Computed values

amorphous In-Zn oxide (In:Zn = 2:1), In atom (neighbours O at 2.07, 2.08, 2.09 and 2.13 Å; nearest metal Zn at 3.22 Å; 2.43 Å from the defect) at an O vacancy (charge +2; the missing O was bonded to 3 In; nearest metals In at 2.4 Å, In at 2.5 Å, Zn at 2.8 Å, In at 3.2 Å and In at 3.4 Å); HSE06 ΔSCF on r2SCAN geometries (remark: not checked against measurements; a learned potential made the glass; without the cell's charged background, about 0.2 eV higher per unit of positive charge); core-level In 3d binding-energy shift (relative to its element's mean in the defect-free film): 0.50 eV
HfSiO4 (space group I41/amd), interstitial As; HSE06; distance from the As atom to its nearest neighbour, O (charge +5): 1.63 Å; distance from the As atom to its nearest neighbour, O (charge +3): 1.72 Å; distance from the As atom to its nearest neighbour, O (charge +1): 1.95 Å; distance from the As atom to its nearest neighbour, O (charge -1): 2.01 Å; distance from the As atom to its nearest neighbour, Si (charge -3): 2.20 Å; distance from the As atom to its nearest neighbour, Si (charge -5): 2.17 Å
Pd2Al3 (space group P-3m1, #164), nitrogen interstitial defect, with one Pd atom displaced off-site; RPBE (remark: not checked against measurements; a lower pair with a displaced host atom isn't counted); formation energy relative to that of N's most stable site (extreme Pd-rich limit, where a native defect costs no energy): 0.00 eV; formation energy relative to that of N's most stable site (extreme Al-rich limit, where a native defect costs no energy): 0.56 eV; formation energy relative to that of N's most stable site (chemical potentials midway between their two extremes): 0.12 eV
a C dangling bond (backed by three C, a C on a Si site of the top layer) near the interface of SiO2 on the polar faces of 4H-SiC (model 4), 0.9 Å into the 4H-SiC from interface 1, the Si face, (0001), of 4H-SiC against SiO2, total charge 0, reaction: C-Cl + H2O → C-OH + HCl; r²SCAN (remark: one path at one site in one model; an end point may not be fully relaxed; the path dips below its start; only H's modes are counted, with one too many at the saddle; not checked against measurements); zero-point correction to the forward barrier (with hydrogen): -0.025 eV; zero-point correction to the forward barrier (with deuterium): -0.017 eV; zero-point correction to the reverse barrier (with hydrogen): 0.081 eV; zero-point correction to the reverse barrier (with deuterium): 0.057 eV; zero-point correction to the reaction energy (with hydrogen): -0.105 eV; zero-point correction to the reaction energy (with deuterium): -0.074 eV
amorphous oxide of Ga and Zn in the atomic ratio 2:1, Zn atom (bonded to 4 O; 3.24 Å from the defect) at interstitial H (charge -1; as a hydroxyl; nearest metals Ga at 2.5 Å, Zn at 2.5 Å, Ga at 2.5 Å, Ga at 2.7 Å and Ga at 2.8 Å); HSE06 on r2SCAN geometries (remark: such values missed their lab check; a learned potential made the glass; metals trap two of the electrons); quadrupole coupling C_Q of ⁶⁷Zn: 23.5 MHz
(111)-oriented germanium in which every top surface atom carries one H atom, etch step (*Ge)GeH2Cl + HCl(g) → *GeH + GeH2Cl2(g) (HCl breaking the last Ge-Ge back bond), 1.25 nm² slab model; transition-state theory on rev-vdW-DF2//r2SCAN+rVV10 (remark: r2SCAN+rVV10 missed its lab check on barriers); log10 of the rate of crossing the barrier in s⁻¹ (from the gas at 1 Torr, per free site, 25 °C): -19.4; log10 of the rate of crossing the barrier in s⁻¹ (from the gas at 1 Torr, per free site, 250 °C): -9.7; log10 of the rate of crossing the barrier in s⁻¹ (from the gas at 1 Torr, per free site, 600 °C): -4.4; log10 of the rate constant of crossing the barrier in s⁻¹ (from the adsorbed state, 25 °C): -13.7; log10 of the rate constant of crossing the barrier in s⁻¹ (from the adsorbed state, 250 °C): -2.5
β-Ga2O3 (space group C2/m), Fe on Ga's site next to S on O's site, charge +2, spin 5/2, on the O site with 3 Ga at a mean 1.91 Å and the Ga site with 6 O at a mean 2.00 Å, about C1 symmetry, nucleus: O with 3 Ga at 1.89 to 2.07 Å and 1 Fe at 2.10 Å, 2.1 Å from the atom with the most spin; HSE06; principal ¹⁷O hyperfine value (smallest in size): -6.54 MHz; principal ¹⁷O hyperfine value (middle in size): -7.18 MHz; principal ¹⁷O hyperfine value (largest in size): -13.7 MHz; core-polarization part of the isotropic ¹⁷O hyperfine coupling: 1.89 MHz
4H-silicon carbide (space group P63mc, #186), chlorine interstitial defect, polytype 4H, defect charge +1, defect conc. 1E20/cm3, excl. free-carrier scattering; HSE06 (partly with r2SCAN force constants) + T-matrix and Boltzmann transport (remark: the same calculation in r2SCAN missed its lab check on dopants that give free carriers; the defect's scattering is probably a little low); mean phonon-defect scattering rate from the force-constant change alone (2 THz): 0.054 ns⁻¹; mean phonon-defect scattering rate from the force-constant change alone (3 THz): 0.31 ns⁻¹; mean phonon-defect scattering rate from the force-constant change alone (4 THz): 1.2 ns⁻¹; mean phonon-defect scattering rate from the force-constant change alone (6 THz): 11 ns⁻¹; mean phonon-defect scattering rate from the force-constant change alone (8 THz): 97 ns⁻¹; mean phonon-defect scattering rate from the force-constant change alone (12 THz): 96 ns⁻¹
reaction HF + SiF3(OGa(OH)2(H2O)) → SiF4 + Ga(OH)3(H2O) in aqueous solution, purely implicit solvation in pure water, undissociated molecules at 1 M; PBE0-D3(BJ)/SMD//B3LYP-D4 (remark: checked against only a few measurements; the continuum hydrates HF too weakly); Gibbs energy of reaction at 25 °C: 10.5 kJ/mol
(0001) GaN capped with Al2O3, O atom (bonded to 2 Al at 1.85 to 1.90 Å and 1 Ga at 1.92 Å; 4.5 Å from the defect's centre; 0.8 Å into the amorphous Al2O3 from the interface at the Ga face (0001) of GaN) at an N vacancy (charge +1; 1.5 Å into the GaN from the interface at the Ga face (0001) of GaN) in a stack; HSE06 ΔSCF (remark: atoms' shifts narrowly missed their lab check; one small model of the interface; the glass has partly ordered; includes a wider rearrangement of the stack; atoms move off their sites); core-level O 1s binding-energy shift (relative to the same atom without the defect): 0.11 eV
NH2 on the (321) surface of molybdenum precovered with 14.4 NH species per nm², lateral cell area: 1.11 nm²; RPBE//rev-vdW-DF2 (remark: the same calculation in rev-vdW-DF2 missed its lab check on clean surfaces; the search may have missed a lower arrangement of the layer); formation energy (against NH3(g) and H2(g)): -0.72 eV; change in adsorption energy from the clean surface (positive if weaker): 0.59 eV
the reaction Ti(N(CH3)2)2Cl2* → Ti(N(CH3)2)2Cl* + Cl* on Si/Ti-terminated Ti5Si3(0001); r2SCAN+rVV10//rev-vdW-DF2 (remark: the same calculation in rev-vdW-DF2 missed its lab check; run without spin, with rev-vdW-DF2's change with spin added; the program warned about an electronic state; the barrier may be far too high, as the path may not begin at the reactant's lowest pose; it probably has a faster way to split); activation barrier from the adsorbed reactant: 0.58 eV; energy of the transition state relative to the gas-phase reactant: -3.09 eV
trigonal yttrium oxyfluoride, substitutional silver impurity at the yttrium site; HSE06 (remark: less sure for a partly filled d or f shell; the host's gap may be too narrow); transition level above valence band (0/-1): 1.60 eV; transition level below conduction band (0/-1): 5.04 eV; transition level above valence band (-1/-2): 2.51 eV; transition level below conduction band (-1/-2): 4.13 eV
am-InGaZnO4 with a surface OH concentration of 6.9 per nm², surface O atom (bonded to H and In; accepting an H bond from O, donating an H bond to O; level with the adsorbate-free surface's top heavy atom) beside the adsorbed product of the step O-Si(OEt)3* + H2O → O-Si(OH)(OEt)2* + EtOH (earlier: Si(OEt)4 binds at O-H and loses OEt as EtOH), adsorption density 0.86 nm⁻²; PBEsol ΔSCF on r2SCAN+rVV10 geometries (remark: its lab check passed, but had no case like this; one small patch, and a learned potential made the glass; the surface is metastable, as it has a lower form; the product may have lower forms); core-level O 1s binding energy (from the vacuum level of the adsorbate-free surface, calibrated to one measured line): 535.43 eV; core-level O 1s binding-energy shift (relative to the substrate's own line): 0.78 eV
freestanding (101)-oriented rutile GeO2 (P42/mnm) film 6 cation layers thick, 2×1 slab model with a 46 Å² cross section, 5 HF added to each of its two faces; r2SCAN+rVV10 (remark: the same calculation in HSE06 missed its lab check; some molecules are loosely bound and turn easily; sensitive to the arrangement of H; the k-mesh can miss a band edge); ionisation energy (from the bulk band edge, face with the higher vacuum level): 8.13 eV; ionisation energy (from the bulk band edge, face with the lower vacuum level): 7.61 eV
first transition state in the aqueous cleavage of the Si-Si bond of Si(OH)3-Si(GeH3)3 (a cluster model of SiGe) by HF, 3 further explicit waters, etchant at 1 mol/L, associative path; at this point: Si-F forms and H transfer; B3LYP-D4/C-PCM; Si-Si distance (bond to the leaving group): 2.337 Å; magnitude of the imaginary frequency: 155 cm-1; Si-F distance (forming bond): 2.202 Å; angle between the forming bond and the bond to the leaving group: 81 degrees
ordered Hf0.5Zr0.5O2 (space group Pc, #7), titanium–carbon defect pair (Ti_Hf–C_O), polar orthorhombic phase, Hf and Zr in alternate (001) planes, charge -1, spin 1/2, on the O site with 2 Hf and 1 Zr at a mean 2.11 Å, about C1 symmetry, nucleus: Ti with 1 C at 1.90 Å and 6 O at 2.06 to 2.42 Å, part of the defect, 1.9 Å from the atom with the most spin; DD-PBE0 on HSE06 geometries (remark: this charge is never the stable one); net spin on the atom (in its Voronoi cell): 0.095 electrons
single chromium adatom at the B-type step edge, with its triangular microfacet, on copper (111); transition-state theory on r2SCAN+rVV10 (remark: this method missed its lab check on barriers); rate per path of descending the step by a hop (25 °C): 1600 s⁻¹; rate per path of descending the step by a hop (100 °C): 100000 s⁻¹; rate per path of descending the step by a hop (250 °C): 1.2e+07 s⁻¹; rate per path of descending the step by a hop (400 °C): 1.7e+08 s⁻¹
wet-etch step in which aqueous HF cleaves the Si-H bond on silicon (modeled as the cluster Si(SiH3)3-H), 4 added explicit waters, c(etchant) = 1 mol/L, along the associative path; ωB97M-V/SMD//B3LYP-D4 (remark: this method missed its lab check); Gibbs energy barrier at 25 °C (largest rise from the reactants or any minimum reached first): 92.5 kJ/mol; log10 of the Eyring rate per bond in s⁻¹ (25 °C, 1 mol/L of etchant): -3.4; log10 of the second-order Eyring rate constant per bond in L mol⁻¹ s⁻¹ (25 °C, dilute limit): -3.4
amorphous Al2O3 with 7.2 OH per nm², surface O atom (bonded to H and Al, and to Mo of the adsorbate; 0.5 Å below the adsorbate-free surface's top heavy atom) beside intact adsorbed MoCl5, coverage 0.90 per nm²; r2SCAN ΔSCF on r2SCAN+rVV10 geometries (remark: its lab check passed, but had no case like this; one small patch, and a learned potential made the glass; the surface is metastable, as it has a lower form); core-level O 1s binding energy (from the vacuum level of the adsorbate-free surface, calibrated to one measured line): 537.34 eV; core-level O 1s binding-energy shift (relative to the substrate's own line): 1.31 eV; initial-state part of the O 1s shift (relative to the substrate's own line): 1.43 eV; final-state (screening) part of the O 1s shift (relative to the substrate's own line): -0.12 eV
the aqueous oxidation of the Si-Si bond of Si(OH)2-Si on an edge of a ten-atom cage cut from silicon and capped with H, as on a (100) face (a cluster model of silicon) by H2SO5, 3 further explicit waters, etchant at 1 mol/L, its parts already together, multistep oxidation; B3LYP-D4/C-PCM (remark: this method missed its lab check); Gibbs energy rise at 25 °C (between the two points that set ωB97M-V's barrier): 65.2 kJ/mol
BP (F-43m) with 6.25% of the P atoms replaced by Se (2.7×10²¹ cm⁻³), periodic charge-neutral doping, pristine r2SCAN lattice constants, SOC not included; TASK on r2SCAN geometries (remark: not checked against measurements); band velocity relative to the undoped band's (corrected for the array's band folding, at the Fermi surface): 0.98; spectral weight kept by the unfolded band (at the Fermi surface): 92 %; share of the band on Se (at the Fermi surface): 6.5 %; share of the band on the replaced atom before doping (at the Fermi surface): 3.9 %
AbC-AbC-stacked parallel CdCl2 bilayer, stacking sequence read from the bottom up, capital letters denote anions; HSE06 on r2SCAN+rVV10 geometries (remark: not checked against measurements); valence band maximum relative to the vacuum above (at Γ): -8.887 eV; share of the valence band maximum on layer 1 from the bottom: 50 %; share of the valence band maximum on layer 2 from the bottom: 50 %; conduction band minimum relative to the vacuum above (at Γ): -3.670 eV; share of the conduction band minimum on layer 1 from the bottom: 50 %; share of the conduction band minimum on layer 2 from the bottom: 50 %
H3O⁺-mediated In–O bond hydrolysis in In(OH)F(H2O)–OIn(OH)2(H2O) (In2O3 cluster model) in aqueous solution, hydrolysis in 1 M etchant with 3 extra explicit solvent waters; PBE0-D3(BJ)/SMD//B3LYP-D4 (remark: this method missed its lab check; the change with temperature is unreliable; the metal has fewer neighbors than in many solids, so may react far more easily than its film; the metal may hold too few waters; ωB97M-V's barriers on metals are below measured ones; forms with a further bridge, which can be much lower, were left out); log10 of the Eyring rate per bond in s⁻¹ (80 °C, 1 mol/L of etchant): 7.6; log10 of the Eyring rate per bond in s⁻¹ (160 °C, 1 mol/L of etchant): 8.5